crystal	symmetry	system	measured	method	remark	result
NbWS₄	P6̄m2	+1.12% shear deformation between [11̄00] and [112̄0]	-	GFN1-xTB (tight binding)	-	average DOS within approximately ±0.2 eV of the Fermi level 0.740 states/eV per atom; strain energy 0.362 meV per atom; shear stress 0.630 GPa
perovskite Ti₃AlC	-	-	-	LDA	-	average DOS within approximately ±0.2 eV of the Fermi level 0.589 states/eV per atom
PbZnTe₂	I4/mcm	-	-	LDA	-	average DOS within approximately ±0.2 eV of the Fermi level 0.509 states/eV per atom
Cr₂FeRuN	P4/mmm	-	-	optB88-vdW	-	average DOS within approximately ±0.2 eV of the Fermi level 1.199 states/eV per atom
AgNiCu₂Al₄	Pmmm	(001) biaxial strain, ε = +1.5%	-	PBE	-	average DOS within approximately ±0.2 eV of the Fermi level 0.225 states/eV per atom; strain energy 2.602 meV per atom; average in-plane normal stress (+ tensile, − compressive) 1.844 GPa
NiAs-type MoN	P63/mmc	+1.2% uniaxial strain along [0001]	-	PBE	-	average DOS within approximately ±0.2 eV of the Fermi level 0.493 states/eV per atom; Fermi velocity averaged over the Fermi surface 6.686 10⁵ m/s; strain energy 2.623 meV per atom; uniaxial normal stress (compression negative) 7.247 GPa
RbGaCuAs₂	P4̄m2	pressurized to 4 GPa	-	PBE	doubtful	average DOS within approximately ±0.2 eV of the Fermi level 0.206 states/eV per atom
δ-WN	P-6m2	-	WN (phase not stated): Young's modulus 390 GPa (single crystal)	PBE	-	average DOS within approximately ±0.2 eV of the Fermi level 0.522 states/eV per atom; Fermi velocity averaged over the Fermi surface 6.946 10⁵ m/s; polycrystalline shear modulus in the Voigt-Reuss-Hill approximation 161.3 GPa; polycrystalline Young's modulus (Hill) 423.3 GPa; C11 637.0 GPa; C12 194.7 GPa
SnSi4CGe4	R3m	at 6 GPa	-	PBE	doubtful	average DOS within approximately ±0.2 eV of the Fermi level 0.092 states/eV per atom
SnMoTe₄	P2/m	-	-	LDA	-	average DOS within approximately ±0.2 eV of the Fermi level 0.652 states/eV per atom; polycrystalline shear modulus in the Voigt-Reuss-Hill approximation 23.07 GPa; polycrystalline Young's modulus (Hill) 58.89 GPa
VSn3S8	-	sheet, +3% biaxial strain in its plane	-	PBE	doubtful: the cells may be in different spin or electronic states, so their differences needn't come from the stated change	average DOS within approximately ±0.2 eV of the Fermi level 0.335 states/eV per atom; spin polarization P close to the Fermi level 94.56 %; maximum site-projected spin moment 0.837 Bohr magnetons
SiPd	I-4m2	-	-	PBEsol	-	average DOS within approximately ±0.2 eV of the Fermi level 0.532 states/eV per atom; Fermi velocity averaged over the Fermi surface 6.877 10⁵ m/s
AuF	Fm-3m	-	-	LDA	-	average DOS within approximately ±0.2 eV of the Fermi level 0.791 states/eV per atom; Fermi velocity averaged over the Fermi surface 2.748 10⁵ m/s
NbTaCSi	R3m	-	-	WC	-	average DOS within approximately ±0.2 eV of the Fermi level 0.662 states/eV per atom; Fermi velocity averaged over the Fermi surface 4.961 10⁵ m/s
Ni₄SiPd₃	Pm	-	-	PBEsol	-	average DOS within approximately ±0.2 eV of the Fermi level 1.270 states/eV per atom; spin polarization P close to the Fermi level -32.88 %; maximum site-projected spin moment 0.297 Bohr magnetons
Pd₂HgCoO₄	C2/m	-	-	LDA	-	average DOS within approximately ±0.2 eV of the Fermi level 0.481 states/eV per atom
TaP	P-6m2	-	-	r2SCAN+rVV10	-	average DOS within approximately ±0.2 eV of the Fermi level 0.141 states/eV per atom
CsTlBr3	Pm-3m	on the lattice of CsTlCl3	-	PBEsol	-	average DOS within approximately ±0.2 eV of the Fermi level 0.194 states/eV per atom
Pb2TiTaO6	P4/mmm	at 12 GPa	-	PBE	-	average DOS within approximately ±0.2 eV of the Fermi level 0.262 states/eV per atom
Fe₃CoMn₃	Cm	(100) biaxial strain, ε = -1%	-	PBEsol	doubtful	average DOS within approximately ±0.2 eV of the Fermi level 1.518 states/eV per atom; strain energy 3.135 meV per atom; average in-plane normal stress (+ tensile, − compressive) -5.066 GPa
MnP-type CrP	-	(001) biaxial strain, ε = +0.75%	-	LDA	-	average DOS within approximately ±0.2 eV of the Fermi level 0.792 states/eV per atom; strain energy 1.669 meV per atom; average in-plane normal stress (+ tensile, − compressive) 3.100 GPa
Ni₄SiGe₃	Pm	-2.4% biaxial strain in (100), no Poisson relaxation	-	PBE	-	average DOS within approximately ±0.2 eV of the Fermi level 0.273 states/eV per atom
Nb₂VN₃	P3̄m1	pressurized to 3 GPa	-	LDA	-	average DOS within approximately ±0.2 eV of the Fermi level 0.593 states/eV per atom
FePSe₃	R3̄	-3.6% biaxial strain in (0001), no Poisson relaxation	-	PBE+D3(BJ)	doubtful	average DOS within approximately ±0.2 eV of the Fermi level 0.321 states/eV per atom; strain energy 33.67 meV per atom; average in-plane normal stress (+ tensile, − compressive) -8.841 GPa